formula	space group	system	theory	average lattice thermal conductivity at 600 K from the Boltzmann transport equation (HSE06, mass of one element changed) [W m-1 K-1]	κL along the highest-κL direction with one element's mass modified (BTE, HSE06, 600 K) [W m-1 K-1]	lattice thermal conductivity along the least conductive direction at 600 K (BTE, HSE06, atomic mass of one element changed) [W m-1 K-1]	ratio of maximum to minimum directional lattice thermal conductivity at 600 K from the Boltzmann transport equation with HSE06 and a modified atomic mass for one element	average isotopically pure lattice thermal conductivity at 600 K (BTE, HSE06, atomic mass of one element changed) [W m-1 K-1]	mean relative phonon linewidth at 600 K (BTE, HSE06, one element's mass changed) [%]
cubic Sr6ZrO8	Fm-3m, #225	temperature: 600, mass of: Sr, mass: 24.3	Boltzmann equation in the hybrid HSE06, with Sr's mass set to 24.3	3.13	3.13	3.13	1.00	3.14	4.92